wurtzite gallium(III) nitride (No. 186), Co_Ga, charge +1, spin 5/2, about C3v symmetry
functional: HSE06
net unpaired spin on all cobalt atoms combined: 3.15 electrons
net unpaired spin on all gallium atoms combined: 0.11 electrons
net unpaired spin on all nitrogen atoms combined: 1.73 electrons

ordered Hf₀.₅Zr₀.₅O₂ (No. 7), Co_Hf, polar orthorhombic phase, Hf and Zr in alternate (001) planes, charge -3, spin 1, about C1 symmetry
functional: PBEsol on HSE06 geometries
net unpaired spin on all cobalt atoms combined: 1.99 electrons
net unpaired spin on all hafnium atoms combined: -0.01 electrons
net unpaired spin on all oxygen atoms combined: 0.10 electrons
net unpaired spin on all zirconium atoms combined: -0.09 electrons

anatase (titania), Co_Ti, charge -2, spin 3/2, about C2 symmetry
functional: PBEsol on HSE06 geometries
remark: another electronic state than HSE06's
net unpaired spin on all cobalt atoms combined: 2.58 electrons
net unpaired spin on all oxygen atoms combined: 0.41 electrons
net unpaired spin on all titanium atoms combined: 0.01 electrons